Computed values

Q: What does r²SCAN give for SrPdH6 in R-3m (-0.75% uniaxial strain along [0001])?
A: The lowest optical phonon at the zone centre (negative if imaginary) is 89.19 cm⁻¹, the mean electronic relative permittivity is 4.851, the long-wavelength refractive index (mean over directions) is 2.202 and the birefringence (extraordinary less ordinary index) is 0.054.

Task: estimate the GGA-PBEsol result for YScAl4 in F-43m.
Answer: lowest optical phonon at the zone centre (negative if imaginary) 176.0 cm⁻¹

Task: estimate the GGA-PBEsol result for Y2O2Se (yttrium oxyselenide) in P-3m1 (-1% axial strain in the [11-20] direction).
Answer: lowest optical phonon at the zone centre (negative if imaginary) 138.6 cm⁻¹, mean lattice thermal conductivity at 300 K 15.15 W/(m K), lattice thermal conductivity across the c axis at 300 K 15.73 W/(m K), lattice thermal conductivity along the c axis at 300 K 13.97 W/(m K) and mean lattice thermal conductivity at 300 K with a single isotope of each element 15.79 W/(m K)

Q: What does r²SCAN give for As6GaIn3Sb2 in P3m1?
A: The lowest optical phonon at the zone centre (negative if imaginary) is 31.76 cm⁻¹.

Q: What does GGA-PBEsol give for vacancy-ordered double perovskite cesium hexabromostannate(IV) in Fm-3m?
A: The lowest optical phonon at the zone centre (negative if imaginary) is 30.16 cm⁻¹ and the birefringence (extraordinary less ordinary index) is 0.000.

Task: estimate the GGA-PBEsol result for AuPd4Sn in C2/m (-0.75% axial strain in the [001] direction).
Answer: lowest optical phonon at the zone centre (negative if imaginary) 97.30 cm⁻¹

Task: estimate the GGA-PBEsol result for LiNaO4Rb2Zn2 in Cm.
Answer: lowest optical phonon at the zone centre (negative if imaginary) 51.33 cm⁻¹, mean electronic relative permittivity 3.632 and long-wavelength refractive index (mean over directions) 1.906

Q: What does GGA-PBEsol give for ordered AlP0.4Sb0.6 in Imm2?
A: The lowest optical phonon at the zone centre (negative if imaginary) is 56.91 cm⁻¹.

Q: What does SevenNet-0 (machine-learned potential) give for Sc4PAsBi2 in P2/m?
A: The lowest optical phonon at the zone centre (negative if imaginary) is 38.14 cm⁻¹.

Q: What does GGA-PBEsol give for Zn2ScPd2 in C2/m?
A: The lowest optical phonon at the zone centre (negative if imaginary) is 86.05 cm⁻¹.

Task: estimate the GGA-PBEsol result for MgNi2Zr in P4/mmm.
Answer: lowest optical phonon at the zone centre (negative if imaginary) 141.2 cm⁻¹, resistivity from phonons at 300 K (in the basal plane) 16.98 μΩ cm, resistivity from phonons at 300 K (along c) 17.43 μΩ cm, electron-phonon coupling constant λ 0.428 and electrons' mean free path at 300 K 6.178 nm

Q: What does optPBE-vdW give for Bi6Ga5In in P3m1 (remark: doubtful: differences from other cells or methods may come from unequal k-meshes, smearings or other settings)?
A: The lowest optical phonon at the zone centre (negative if imaginary) is 18.61 cm⁻¹.

Task: estimate the GGA-PBEsol result for Cu2MgS2Se2Ti in Fmm2.
Answer: lowest optical phonon at the zone centre (negative if imaginary) 50.92 cm⁻¹

Q: What does HSE give for zircon-type lutetium vanadate in I41/amd (+2.4% equibiaxial strain in (001), other strain components zero)?
A: The lowest optical phonon at the zone centre (negative if imaginary) is 95.94 cm⁻¹.

Q: What does r²SCAN give for Ag3PO4 (silver(I) phosphate) in P-3m1 (+1% axial strain in the [11-20] direction)?
A: The lowest optical phonon at the zone centre (negative if imaginary) is 33.17 cm⁻¹.

Q: What does HSE give for AlB2-type hafnium diboride in P6/mmm (+1% axial strain in the [1-100] direction)?
A: The lowest optical phonon at the zone centre (negative if imaginary) is 448.6 cm⁻¹.

Q: What does HSE give for MgNSc3 in Pm-3m?
A: The lowest optical phonon at the zone centre (negative if imaginary) is 197.6 cm⁻¹.

Task: estimate the r²SCAN result for Li4AgCl5 in R3m.
Answer: lowest optical phonon at the zone centre (negative if imaginary) 19.12 cm⁻¹, mean electronic relative permittivity 2.615, long-wavelength refractive index (mean over directions) 1.617 and birefringence (extraordinary less ordinary index) 0.001

Q: What does GGA-PBEsol give for HgS4Se4Zn7 in P3m1?
A: The lowest optical phonon at the zone centre (negative if imaginary) is 17.61 cm⁻¹.

Task: estimate the r2SCAN+D3(BJ) result for F6NO2Pt in Cmmm (P = 1.5 GPa).
Answer: lowest optical phonon at the zone centre (negative if imaginary) -273.6 cm⁻¹

Q: What does r²SCAN give for chalcopyrite magnesium germanium diphosphide (+1.6% axial strain in the [001] direction)?
A: The lowest optical phonon at the zone centre (negative if imaginary) is 114.4 cm⁻¹, the mean electronic relative permittivity is 8.414 and the long-wavelength refractive index (mean over directions) is 2.901.

Q: What does MACE-MPA-0 (machine-learned potential) give for Ti2TaSi3 in Pmmm?
A: The lowest optical phonon at the zone centre (negative if imaginary) is -107.1 cm⁻¹.

Task: estimate the PET-OMAD-S (machine-learned potential) result for In2Al in C2/m (on the lattice of In2Sn) (remark: doubtful: it relaxed to a cell whose proportions differ from the given one's by over 8%).
Answer: lowest optical phonon at the zone centre (negative if imaginary) 36.01 cm⁻¹

Task: estimate the DFT-LDA result for TiTe3 (titanium tritelluride) in P21/m (P = 8 GPa).
Answer: lowest optical phonon at the zone centre (negative if imaginary) 45.33 cm⁻¹